Computed values

a-InGaZnO₄ (cooling rate 270 K/ps), O atom (bonded to 1 In and 2 Ga; 3.22 Å from the defect) (the lower in coupling of 2 such) at interstitial H (charge -1; as H on metal; nearest metals Zn at 1.7 Å, In at 1.9 Å, Ga at 2.9 Å, In at 3.1 Å and Ga at 3.5 Å) by r2SCAN (remark: such values missed their lab check; a learned potential made the glass; usually not the lowest form at this charge; includes a lasting rearrangement of the glass) -> quadrupole coupling C_Q of ¹⁷O 4.66 MHz, field-gradient asymmetry η 0.53